Computed values

Task: estimate the LDA result for cubic TiAl3N4 in P-43m, No. 215 (remark: without LO-TO splitting).
Answer: highest zone-center phonon frequency 718 cm-1